At the r²SCAN level, LaCu2GaAl (P4/nmm) shows an average Bader volume of La of 22.1 Å^3, an average Bader volume of Cu of 20.1 Å^3, an average Bader volume of Ga of 18.1 Å^3 and an average Bader volume of Al of 12.5 Å^3.